Simulation summary

formula  space group  theory  remark  result
Lu2TaS6(10-12) surface  P-31m, #162  r2SCAN+D4  -  vacuum work function 5.86 eV
Lu2Mg2Si2Te(01-15) surface  R-3m, #166  r2SCAN+rVV10  -  valence band maximum below the vacuum level 3.90 eV
Zn3AsTe2(010) surface  Pbca, #61  r2SCAN+rVV10  perhaps lowered by a distortion  surface energy γ 0.46 J/m^2
palladium(IV) oxide  Pnma, #62  r2SCAN+rVV10  -  formation energy -0.48 eV atom⁻¹
La2HfO5  C2/c, #15  hybrid DFT (HSE06)  -  atomic volume 15.2 Å3/atom
Ca4InO(010) surface  Cmcm, #63  RPBE  on (010), next to Ca and In  DFT-RPBE energy of side-by-side N2 dissociation products -0.66 eV
CuBS2  Pna2_1, #33  r2SCAN+rVV10  -  bulk modulus K 125 GPa
TaVO4  P2/c, #13  hybrid DFT (HSE06)  -  theoretical band-gap energy 2.98 eV
Sc2ZrMoN4(001) surface  Pmmn, #59  DFT (r2SCAN)  -  surface energy γ 2.08 J/m^2
In5Os(BO3)6  P-1, #2  DFT (r2SCAN)  -  formation energy -2.15 eV atom⁻¹
Fe4Pt4Ge  I4/mmm, #139  DFT (r2SCAN)  -  atomic volume 13.9 Å3/atom
La4Nd2O9  C2/m, #12  hybrid DFT (HSE06)  4f levels left out  theoretical smallest direct gap 5.13 eV